| compound | symmetry | method | smallest zone-centre mode Grüneisen parameter γ_i (ω > 50 cm⁻¹) | Gruneisen parameter of the highest-frequency Gamma-point phonon | pressure slope dν/dP of the highest-wavenumber Raman band [cm⁻¹ per GPa] | pressure coefficient of the highest zone-center phonon frequency [cm⁻¹ per GPa] | maximum zone-center phonon frequency without the nonanalytic correction [1/cm] | B (hydrostatic compression) [GPa] |
|---|---|---|---|---|---|---|---|---|
| monoclinic HgAu2SnTeS3 | Cm | r²SCAN+rVV10 | -0.45 | 0.36 | 3.80 | 3.80 | 346 | 33 |